Co4Zn5 (I4/mmm)
functional: r2SCAN
theoretical density: 8.36 g/cm³
energy above the lowest-energy combination of other phases: 83 meV per atom
atomisation energy per atom: 2.90 eV atom⁻¹
electronic DOS g(EF): 0.47 per eV per atom

Al2W3N6 (P6322)
functional: the RPA on the bulk modulus (on r2SCAN's orbitals)
B0 (RPA): 299 GPa

Au5SbS4 (P-1)
functional: r2SCAN+rVV10
theoretical density: 8.97 g/cm³
energy above the lowest-energy combination of other phases: 36 meV per atom
atomisation energy per atom: 3.51 eV atom⁻¹

monoclinic zirconium tungsten oxide ZrW₂O₇ (P2₁/c, no. 14)
functional: r2SCAN+rVV10
ΔHf: -2.67 eV atom⁻¹

Ge5Se4S (C2/m)
functional: r2SCAN+rVV10
calculated direct band gap: 0.39 eV

rhombohedral yttrium gallium oxide Y₃GaO₆ (R3̄, no. 148), NM calculation
functional: r2SCAN+U
theoretical density: 5.34 g/cm³

HoIr3B (Pm-3m)
functional: PBEsol
ΔHf: -0.65 eV atom⁻¹

zincblende Sn₀.₅Ge₀.₅
functional: r2SCAN
total magnetic moment per atom: 0.00 Bohr magnetons per atom

monoclinic bismuth zinc zirconium oxide Bi₂ZnZrO₆ (P2₁/c, no. 14)
functional: r2SCAN+rVV10
mean atomic volume: 13.0 Å3/atom

Mo6Co5Si7 (Ama2)
functional: r2SCAN
bulk elastic modulus: 271 GPa

rhombohedral magnesium titanium oxide MgTiO₂ (R3̄m, no. 166), (101̄7) slab
functional: r2SCAN
remark: perhaps lowered by a distortion
E_surf: 1.20 J/m2

triclinic RhVOF₄ (P1̄, no. 2)
functional: r2SCAN+U
theoretical density: 4.78 g/cm³
energy above the lowest-energy combination of other phases: 25 meV per atom

orthorhombic zirconium ruthenium oxide Zr₃RuO (Cmcm, no. 63)
functional: r2SCAN
theoretical density: 7.73 g/cm³
energy above the lowest-energy combination of other phases: 50 meV per atom
atomisation energy per atom: 6.67 eV atom⁻¹
electronic DOS g(EF): 0.49 per eV per atom

orthorhombic iron tungsten oxide Fe₂WO₆ (Aea2, no. 41)
functional: r2SCAN+U
site magnetic moment (max.): 3.68 μ_B
saturation magnetic polarisation Js: 0.00 T
energy advantage of parallel spin alignment over the best alternative arrangement: -178 meV per magnetic atom

Cd5Mn2Fe8Ga6S28 (P1)
functional: HSE06
calculated direct band gap: 2.27 eV

Co3In2P4 (P21/c)
functional: r2SCAN+rVV10
calculated band gap: 0.00 eV